DFT results

* BaHgO2 in P6322: r²SCAN+rVV10 shear modulus 17 GPa, Young's modulus 48 GPa
* HgBe3Te4 in P-4m2, tetragonal: HSE06 calculated least direct gap 2.37 eV
* Co2IrPd6Pt in P4/mmm: r²SCAN volume 14.2 Å³/atom
* MoCrAl3Si in C2, monoclinic: r²SCAN volume 14.4 Å³/atom
* Sc3HfC3 in I4132, cubic: r²SCAN+rVV10 calculated band gap 0.00 eV
* Ta2OsHg in P4/nmm, tetragonal: r²SCAN volume 17.8 Å³/atom
* Cd2AlTaO6 in R3: r²SCAN electronic permittivity by r2SCAN 4.27
* Gd3Ir in Pnma: r²SCAN largest atomic moment 7.20 μB, magnetisation 2.39 T, size of the spin polarisation at Fermi level 24 %, lead of parallel spins over the best other order 6 meV per magnetic atom
* BaTiN2 in P21/c, (100) surface: r²SCAN+rVV10 semilocal electron affinity 0.05 eV, semilocal ionisation energy 1.92 eV
* Nd7CO10 in P-1: r²SCAN bulk modulus 126 GPa
* potassium triniobate in Cmcm, orthorhombic: r²SCAN shear modulus 26 GPa, Young's modulus 68 GPa
* InAlAs2 in Pca21, orthorhombic: r²SCAN density 4.76 g/cm³, energy above competing phases 4 meV/atom, cohesive energy 3.43 eV/atom
* SrAl2C2 in P-3m1, trigonal: r²SCAN shear modulus 108 GPa, Young's modulus 250 GPa
* KNi10Ge5 in P4/m, tetragonal, (001)-oriented surface: r²SCAN adsorption energy of H by r2SCAN -0.27 eV
* AgCu2TaS4 in P-42m, tetragonal: r²SCAN net moment 0.00 μB/atom
* Cu15V9O32 in C2/m: r²SCAN shear modulus 36 GPa, Young's modulus 96 GPa
* KYThTiO6 in P4/nmm, tetragonal: r²SCAN+rVV10 mean surface energy of the equilibrium shape 0.63 J/m², share of the equilibrium shape on its main form of face 58 %, flatness of the equilibrium shape 3.47, elongation of the equilibrium shape 1, sphericity of the equilibrium shape 0.71, formation energy of a 5 nm particle -3.504 eV per atom
* V4Mo3Tc in R-3m, rhombohedral: r²SCAN volume 14.1 Å³/atom
* AsS3 in I213, cubic, (100)-oriented surface: r²SCAN+rVV10 surface energy 0.44 J/m2
* Mg2NiO3 in P63/mmc, hexagonal: r²SCAN+U calculated least direct gap 4.31 eV
* SnNbO4 in Cmmm, orthorhombic: r²SCAN+rVV10 density 6.35 g/cm³, energy above competing phases 111 meV/atom, cohesive energy 5.96 eV/atom
* Cu2MgSiSe3S in Pmn21, orthorhombic, carriers: holes: HSE06 with spin-orbit coupling where it matters, at 300 K density-of-states mass of the holes in HSE06 0.93 mₑ
* BaThRh2 in Pmmn, orthorhombic: r²SCAN net moment 0.00 μB/atom
* Ti3Os4Ge in Im-3m, cubic: r²SCAN energy of formation -0.61 eV/atom